We ran DFT-r2SCAN on Au5GeBi2 (#8) and found that its real relative permittivity (n² − k²) at 633 nm is -8.1 and its optical dielectric constant (imaginary part, 633 nm) is 30.

We ran DFT-r2SCAN on Sc8As4S3 (#12) and found that its real relative permittivity (n² − k²) at 633 nm is 4.3 and its optical dielectric constant (imaginary part, 633 nm) is 4.8.

We ran DFT-r2SCAN on TiNb7 (#139) and found that its real relative permittivity (n² − k²) at 633 nm is -3.3 and its optical dielectric constant (imaginary part, 633 nm) is 15.

We ran r²SCAN+rVV10 on NaCePdSe3 (#11) and found that its real relative permittivity (n² − k²) at 633 nm is 6.7 and its optical dielectric constant (imaginary part, 633 nm) is 6.2.

When Sc2TaNbC4 (#10) is calculated with DFT-r2SCAN, the real relative permittivity (n² − k²) at 633 nm is 3.5 and the optical dielectric constant (imaginary part, 633 nm) is 16.

We ran DFT-r2SCAN on CaCoGa6 (#123) and found that its real relative permittivity (n² − k²) at 633 nm is 6.6 and its optical dielectric constant (imaginary part, 633 nm) is 25.

We ran DFT-r2SCAN on Pt2Cu3Ga (#25) and found that its real relative permittivity (n² − k²) at 633 nm is -3.8 and its optical dielectric constant (imaginary part, 633 nm) is 23.

When Sc3Ag4Zn4 (#71) is calculated with DFT-r2SCAN, the real relative permittivity (n² − k²) at 633 nm is -9.0 and the optical dielectric constant (imaginary part, 633 nm) is 11.

We ran DFT-r2SCAN on Ba2Ag4SnGe3 (#115) and found that its real relative permittivity (n² − k²) at 633 nm is -5.3 and its optical dielectric constant (imaginary part, 633 nm) is 8.0.

When TlAg2AsSe4 (#23) is calculated with r²SCAN+rVV10, the real relative permittivity (n² − k²) at 633 nm is 11 and the optical dielectric constant (imaginary part, 633 nm) is 4.7.

When SrRh2P4 (#139) is calculated with DFT-r2SCAN, the real relative permittivity (n² − k²) at 633 nm is 4.1 and the optical dielectric constant (imaginary part, 633 nm) is 11.

When Ba3Pd4Si4 (Immm) is calculated with DFT-r2SCAN, the real relative permittivity (n² − k²) at 633 nm is -5.4 and the optical dielectric constant (imaginary part, 633 nm) is 10.

When NiGaGe (#166) is calculated with DFT-r2SCAN, the real relative permittivity (n² − k²) at 633 nm is 2.1 and the optical dielectric constant (imaginary part, 633 nm) is 12.

When Ba2Pd4InSn (#164) is calculated with DFT-r2SCAN, the real relative permittivity (n² − k²) at 633 nm is -1.7 and the optical dielectric constant (imaginary part, 633 nm) is 6.8.

We ran DFT-r2SCAN on ZrV (P4/nmm) and found that its real relative permittivity (n² − k²) at 633 nm is 2.9 and its optical dielectric constant (imaginary part, 633 nm) is 25.

We ran DFT-r2SCAN on Ti6CO3N2 (#12) and found that its real relative permittivity (n² − k²) at 633 nm is -5.8 and its optical dielectric constant (imaginary part, 633 nm) is 17.

When Sr2IrPtZn6 (#225) is calculated with DFT-r2SCAN, the real relative permittivity (n² − k²) at 633 nm is 7.8 and the optical dielectric constant (imaginary part, 633 nm) is 6.9.

When Hf2TaAlB8 (#191) is calculated with DFT-r2SCAN, the real relative permittivity (n² − k²) at 633 nm is 4.2 and the optical dielectric constant (imaginary part, 633 nm) is 23.

When Y4GaSe2S (#10) is calculated with DFT-r2SCAN, the real relative permittivity (n² − k²) at 633 nm is 0.54 and the optical dielectric constant (imaginary part, 633 nm) is 8.6.

We ran DFT-r2SCAN on MoNi4Pd3 (I4/mmm) and found that its real relative permittivity (n² − k²) at 633 nm is -14 and its optical dielectric constant (imaginary part, 633 nm) is 35.

When NdAuPb (#194) is calculated with DFT-r2SCAN, the real relative permittivity (n² − k²) at 633 nm is -2.8 and the optical dielectric constant (imaginary part, 633 nm) is 18.

When Ti6GeTe2 (#189) is calculated with DFT-r2SCAN, the real relative permittivity (n² − k²) at 633 nm is -3.0 and the optical dielectric constant (imaginary part, 633 nm) is 22.

We ran DFT-r2SCAN on Fe2BeP (#225) and found that its real relative permittivity (n² − k²) at 633 nm is 12 and its optical dielectric constant (imaginary part, 633 nm) is 17.

We ran DFT-r2SCAN on Ir2ZnAl8 (#12) and found that its real relative permittivity (n² − k²) at 633 nm is 8.5 and its optical dielectric constant (imaginary part, 633 nm) is 25.

When MgZr9In2 (#123) is calculated with DFT-r2SCAN, the real relative permittivity (n² − k²) at 633 nm is -4.7 and the optical dielectric constant (imaginary part, 633 nm) is 20.

We ran DFT-r2SCAN on KPd2P2 (C2/m) and found that its real relative permittivity (n² − k²) at 633 nm is 12 and its optical dielectric constant (imaginary part, 633 nm) is 10.

When Ni3Ir (#25) is calculated with DFT-r2SCAN, the real relative permittivity (n² − k²) at 633 nm is -15 and the optical dielectric constant (imaginary part, 633 nm) is 31.

We ran DFT-r2SCAN on InHf3N2 (#194) and found that its real relative permittivity (n² − k²) at 633 nm is -2.9 and its optical dielectric constant (imaginary part, 633 nm) is 29.

We ran DFT-r2SCAN on B8 aluminum phosphide and found that its real relative permittivity (n² − k²) at 633 nm is 22 and its optical dielectric constant (imaginary part, 633 nm) is 4.7.

When BaAl2 (#227) is calculated with DFT-r2SCAN, the real relative permittivity (n² − k²) at 633 nm is -8.0 and the optical dielectric constant (imaginary part, 633 nm) is 17.

When Mg3AuSn (Pmma) is calculated with DFT-r2SCAN, the real relative permittivity (n² − k²) at 633 nm is -13 and the optical dielectric constant (imaginary part, 633 nm) is 30.

We ran DFT-r2SCAN on NbVW6 (#123) and found that its real relative permittivity (n² − k²) at 633 nm is -2.3 and its optical dielectric constant (imaginary part, 633 nm) is 24.